Calculated properties

Compound	Space group	System	experimental value	Theory	Remark	Calculated band gap [eV]
MgPSe	Pmn2_1, #31	-	-	HSE06 hybrid DFT	-	0.00
Nb2O5 (niobium pentoxide)	C2/m, #12	ε_[001] = +1%, uniaxial	unstrained Nb2O5 (phase not stated): band gap 3.4 eV (approximate)	MS-B86bl	doubtful: it relaxed to a cell whose proportions differ from the given one's by over 8%	2.92
Co4Al5Si3	P-43m, #215	-	-	vdW-DF	-	0.00
rhombohedral graphite (carbon)	-	under biaxial strain of -1.2% in the (0001) plane	unstrained C (diamond, Fd-3m): band gap 5.3 eV (300 K)	r2SCAN+rVV10	-	0.00
ZrMn2O6	P-31m, #162	5 GPa	-	r2SCAN0	not the ground state	4.67
Rb3Cu2I5	Immm, #71	-	-	r2SCAN+rVV10	-	2.15
ZnAlAsSe	R3m	-	-	GW (G0W0 from r2SCAN)	-	2.69
MgGa2SnN4	I-42m, #121	-	-	DD-r2SCANH+SOC	-	2.82